Simulation summary

the gas-phase ligand exchange SiCl(CH3)3 + GeH4 → SiH(CH3)3 + GeH3Cl by CCSD(T)//ωB97X-D3(BJ) (remark: not checked against measurements; its basis overbinds saddles with such heavy atoms, so the barrier is probably too low) → enthalpy of the singlet transition state relative to the separated reactants at 298 K 217.2 kJ mol⁻¹
the gas-phase protolysis SiBr3I + HI → SiBr2I2 + HBr by r²SCAN-D4//ωB97X-D3(BJ) (remark: the same calculation in ωB97M-V missed its lab check on activation energies) → enthalpy of the singlet transition state relative to the separated reactants at 298 K 153.6 kJ mol⁻¹
gas-phase formation of SiH<sub>3</sub>Cl and CH<sub>4</sub> from SiH<sub>2</sub>ClCH<sub>3</sub> and H<sub>2</sub> by protonolysis by PW6B95-D3(BJ)//ωB97X-D3(BJ) (remark: the same calculation in ωB97M-V missed its lab check on activation energies) → enthalpy of the singlet transition state relative to the separated reactants at 298 K 269.5 kJ mol⁻¹
isolated-molecule (gas-phase) reaction Ta(N(CH<sub>3</sub>)<sub>2</sub>)5 + CH<sub>3</sub>OH → Ta(N(CH<sub>3</sub>)<sub>2</sub>)4(CH<sub>3</sub>O) + HN(CH<sub>3</sub>)<sub>2</sub> by PBE0-D3(BJ)//ωB97X-D3(BJ) (remark: the same calculation in ωB97M-V missed its lab check on activation energies) → enthalpy of the singlet transition state relative to the separated reactants at 298 K -17.2 kJ mol⁻¹
vapor-phase SiCl<sub>2</sub> insertion into a bond of Pt(CH<sub>3</sub>)<sub>2</sub>(CO)<sub>2</sub> producing Pt(SiCl<sub>2</sub>CH<sub>3</sub>)(CH<sub>3</sub>)(CO)<sub>2</sub> by r²SCAN-D4//ωB97X-D3(BJ) (remark: the same calculation in ωB97M-V missed its lab check on activation energies) → enthalpy of the singlet transition state relative to the separated reactants at 298 K -36.2 kJ mol⁻¹
gas-phase formation of Si(CH<sub>3</sub>)<sub>3</sub>(OCH<sub>2</sub>CH<sub>3</sub>) and CH<sub>4</sub> from Si(CH<sub>3</sub>)<sub>4</sub> and CH<sub>3</sub>CH<sub>2</sub>OH by protonolysis by PW6B95-D3(BJ)//ωB97X-D3(BJ) (remark: the same calculation in ωB97M-V missed its lab check on activation energies) → enthalpy of the singlet transition state relative to the separated reactants at 298 K 187.6 kJ mol⁻¹
gas-phase protolysis Ni(CH2CHCH2)Cp + PH3 → Ni(PH2)Cp + CH3CHCH2 by PW6B95-D3(BJ)//ωB97X-D3(BJ) (remark: the same calculation in ωB97M-V missed its lab check on activation energies) → 298 K activation enthalpy for the triplet channel measured from the separated-reactant asymptote 109.9 kJ mol⁻¹
the gas-phase reaction MoH2Cp2 + Si(OH)(CH3)(OSiH3)2 → MoH(OSi(CH3)(OSiH3)2)Cp2 + H2, second reactant: a molecular model of a silanol beside a methyl; surface modeled: a low-k organosilicate by r²SCAN-D4//ωB97X-D3(BJ) (remark: not checked against measurements) → enthalpy of the singlet transition state relative to the separated reactants at 298 K 153.4 kJ mol⁻¹
gas-phase formation of SiHI<sub>2</sub>OCH(CH<sub>3</sub>)<sub>2</sub> and H<sub>2</sub> from SiH<sub>2</sub>I<sub>2</sub> and CH<sub>3</sub>CH(CH<sub>3</sub>)OH by protonolysis by r²SCAN-D4//ωB97X-D3(BJ) (remark: the same calculation in ωB97M-V missed its lab check on activation energies) → enthalpy of the singlet transition state relative to the separated reactants at 298 K 93.0 kJ mol⁻¹
gas-phase reaction MoOCl<sub>4</sub> + CH<sub>3</sub>C(O)OH → MoO(CH<sub>3</sub>C(O)O)Cl<sub>3</sub> + HCl by PW6B95-D3(BJ)//ωB97X-D3(BJ) (remark: the same calculation in ωB97M-V missed its lab check on activation energies; the saddle lies below the separated products) → enthalpy of the singlet transition state relative to the separated reactants at 298 K -10.6 kJ mol⁻¹
gas-phase formation of Si(CH<sub>3</sub>)<sub>3</sub>(OCH<sub>3</sub>) and CH<sub>4</sub> from Si(CH<sub>3</sub>)<sub>4</sub> and CH<sub>3</sub>OH by protonolysis by r²SCAN-D4//ωB97X-D3(BJ) (remark: the same calculation in ωB97M-V missed its lab check on activation energies) → enthalpy of the singlet transition state relative to the separated reactants at 298 K 175.4 kJ mol⁻¹
gas-phase abstraction Nb((CH3)3CN)(N(CH3)2)3 + CH3 → Nb(CH3C(CH2)(CH3)N)(N(CH3)2)3 + CH4 by PW6B95-D3(BJ)//ωB97X-D3(BJ) (remark: the same calculation in ωB97M-V missed its lab check on activation energies) → enthalpic barrier at 298 K from infinitely separated reactants along the doublet reaction path 43.8 kJ mol⁻¹
gas-phase formation of Ta(CH<sub>3</sub>)<sub>3</sub>(PH<sub>2</sub>)Cl and HCl from Ta(CH<sub>3</sub>)<sub>3</sub>Cl<sub>2</sub> and PH<sub>3</sub> by protonolysis by CCSD(T)//ωB97X-D3(BJ) (remark: the same calculation in ωB97M-V missed its lab check on activation energies; the saddle lies below the separated products; its basis overbinds saddles with such heavy atoms, so the barrier is probably too low) → enthalpy of the singlet transition state relative to the separated reactants at 298 K 139.4 kJ mol⁻¹
gas-phase ligand-exchange reaction NbH<sub>2</sub>Cl<sub>3</sub> + SiH<sub>4</sub> → NbH<sub>3</sub>Cl<sub>2</sub> + SiH<sub>3</sub>Cl by ωB97M-V//ωB97X-D3(BJ) (remark: not checked against measurements; a lower saddle may exist) → enthalpy of the singlet transition state relative to the separated reactants at 298 K 73.4 kJ mol⁻¹
gas-phase ligand-exchange reaction TiHI<sub>3</sub> + SiH<sub>4</sub> → TiH<sub>2</sub>I<sub>2</sub> + SiH<sub>3</sub>I by PBE0-D3(BJ)//ωB97X-D3(BJ) (remark: not checked against measurements; the saddle lies below the separated products) → enthalpy of the singlet transition state relative to the separated reactants at 298 K 54.6 kJ mol⁻¹
gas-phase insertion Ti(N(CH3)2)2Cl2 + SiCl2 → Ti(N(CH3)2)2(SiCl3)Cl by r²SCAN-D4//ωB97X-D3(BJ) (remark: the same calculation in ωB97M-V missed its lab check on activation energies) → enthalpy of the singlet transition state relative to the separated reactants at 298 K -46.8 kJ mol⁻¹
gas-phase silylation reaction Ti(CH<sub>3</sub>CH(CH<sub>3</sub>)O)4 + Si<sub>2</sub>H<sub>6</sub> → Ti(CH<sub>3</sub>CH(CH<sub>3</sub>)O)3(SiH<sub>3</sub>) + SiH<sub>3</sub>OCH(CH<sub>3</sub>)<sub>2</sub> by r²SCAN-D4//ωB97X-D3(BJ) (remark: not checked against measurements) → enthalpy of the singlet transition state relative to the separated reactants at 298 K 87.9 kJ mol⁻¹
gas-phase formation of SiCl<sub>2</sub>(NH<sub>2</sub>)<sub>2</sub> and H<sub>2</sub> from SiHCl<sub>2</sub>NH<sub>2</sub> and NH<sub>3</sub> by protonolysis by PBE0-D3(BJ)//ωB97X-D3(BJ) (remark: the same calculation in ωB97M-V missed its lab check on activation energies) → enthalpy of the singlet transition state relative to the separated reactants at 298 K 112.1 kJ mol⁻¹
gas-phase silylation Ti(N(CH3)2)2Cl2 + Si2H6 → Ti(N(CH3)2)(SiH3)Cl2 + SiH3N(CH3)2 by PW6B95-D3(BJ)//ωB97X-D3(BJ) (remark: not checked against measurements) → enthalpy of the singlet transition state relative to the separated reactants at 298 K 82.1 kJ mol⁻¹
gas-phase abstraction Sc(Me-amd)3 + CH3 → Sc(CH3NC(CH2)NCH3)(Me-amd)2 + CH4, Me-amd: N,N'-dimethylacetamidinate by PBE0-D3(BJ)//ωB97X-D3(BJ) (remark: the same calculation in ωB97M-V missed its lab check on activation energies) → enthalpic barrier at 298 K from infinitely separated reactants along the doublet reaction path 22.3 kJ mol⁻¹
gas-phase formation of Ir(OOH)F<sub>5</sub> and HF from IrF<sub>6</sub> and H<sub>2</sub>O<sub>2</sub> by protonolysis by r²SCAN-D4//ωB97X-D3(BJ) (remark: the same calculation in ωB97M-V missed its lab check on activation energies; strong spin-orbit coupling is left out) → 298 K activation enthalpy along the spin-quartet route from the free reactants 47.7 kJ mol⁻¹
the gas-phase abstraction AlH(CH3)2 + F → AlH(CH2)(CH3) + HF by PBE0-D3(BJ)//ωB97X-D3(BJ) (remark: the same calculation in ωB97M-V missed its lab check on activation energies; the saddle lies below the separated products) → enthalpic barrier at 298 K from infinitely separated reactants along the doublet reaction path -189.9 kJ mol⁻¹
gas-phase oxidative-addition pathway from W(CO)<sub>5</sub> + H<sub>2</sub>S to WH(SH)(CO)<sub>5</sub> by PW6B95-D3(BJ)//ωB97X-D3(BJ) (remark: the same calculation in ωB97M-V missed its lab check on activation energies) → enthalpy of the singlet transition state relative to the separated reactants at 298 K -20.2 kJ mol⁻¹
gas-phase reaction Mo(MeCp)(CO)(NO) + C6H5OH → MoH(OC6H5)(MeCp)(CO)(NO), second reactant: a molecular model of a phenolic hydroxyl; surface modeled: an oxidised carbon mask, or a resist by r²SCAN-D4//ωB97X-D3(BJ) (remark: not checked against measurements) → enthalpy of the singlet transition state relative to the separated reactants at 298 K -41.9 kJ mol⁻¹
gas-phase formation of Al(CH<sub>3</sub>)(PH<sub>2</sub>)Cl and CH<sub>4</sub> from Al(CH<sub>3</sub>)<sub>2</sub>Cl and PH<sub>3</sub> by protonolysis by PBE0-D3(BJ)//ωB97X-D3(BJ) (remark: the same calculation in ωB97M-V missed its lab check on activation energies) → enthalpy of the singlet transition state relative to the separated reactants at 298 K 73.5 kJ mol⁻¹
the gas-phase oxidative addition Ru(PF3)4 + HCl → RuHCl(PF3)4 by PW6B95-D3(BJ)//ωB97X-D3(BJ) (remark: the same calculation in ωB97M-V missed its lab check on activation energies) → enthalpy of the singlet transition state relative to the separated reactants at 298 K -37.3 kJ mol⁻¹
gas-phase ligand exchange TaH3Cp2 + Al(CH3)3 → TaH3(CH3)Cp + Al(CH3)2Cp by PW6B95-D3(BJ)//ωB97X-D3(BJ) (remark: not checked against measurements; the saddle lies below the separated products) → enthalpy of the singlet transition state relative to the separated reactants at 298 K 135.7 kJ mol⁻¹
gas-phase ligand-exchange reaction TiH<sub>3</sub>I + SiH<sub>4</sub> → TiH<sub>4</sub> + SiH<sub>3</sub>I by PW6B95-D3(BJ)//ωB97X-D3(BJ) (remark: not checked against measurements; the saddle lies below the separated products) → enthalpy of the singlet transition state relative to the separated reactants at 298 K 63.4 kJ mol⁻¹
the gas-phase protolysis SiCl2(OH)2 + H2O → SiCl(OH)3 + HCl by ωB97M-V//ωB97X-D3(BJ) (remark: this method missed its lab check on activation energies; part of the path wasn't followed, so the barrier may be higher) → enthalpy of the singlet transition state relative to the separated reactants at 298 K 45.2 kJ mol⁻¹
NbBr<sub>5</sub> + Si<sub>2</sub>Cl<sub>6</sub> → Nb(SiCl<sub>3</sub>)Br<sub>4</sub> + SiBrCl<sub>3</sub> (silylation, gas phase) by r²SCAN-D4//ωB97X-D3(BJ) (remark: not checked against measurements) → enthalpy of the singlet transition state relative to the separated reactants at 298 K 179.2 kJ mol⁻¹
the gas-phase protolysis Rh(EtCp)(cod) + N2H4 → Rh(NH2NH)(cod) + EtCpH, EtCpH: 1-ethylcyclopentadiene, cod: 1,5-cyclooctadiene by PW6B95-D3(BJ)//ωB97X-D3(BJ) (remark: the same calculation in ωB97M-V missed its lab check on activation energies; the saddle lies below the separated products) → enthalpy of the singlet transition state relative to the separated reactants at 298 K 129.9 kJ mol⁻¹
gas-phase oxidative-addition pathway from Pt(CH<sub>2</sub>CHCH<sub>2</sub>)<sub>2</sub> + SiH<sub>4</sub> to PtH(CH<sub>2</sub>CHCH<sub>2</sub>)<sub>2</sub>(SiH<sub>3</sub>) by ωB97M-V//ωB97X-D3(BJ) (remark: this method missed its lab check on activation energies) → enthalpy of the singlet transition state relative to the separated reactants at 298 K 30.8 kJ mol⁻¹